Simulation summary

the Cu monomer on Mo(110) with a quarter of the first-layer atoms replaced by In was studied in r2SCAN+rVV10 (remark: the added element's arrangement is assumed), where its shortest distance to an Mo atom at the most stable adsorption site equals 2.54 angstrom, its perpendicular height over the clean surface's highest atom, in the most favorable site equals 1.17 angstrom, its Bader charge at the lowest-energy site equals -0.28 e and its abs(μ_spin) on the adatom (Hirshfeld, lowest site) equals 0.00 μB.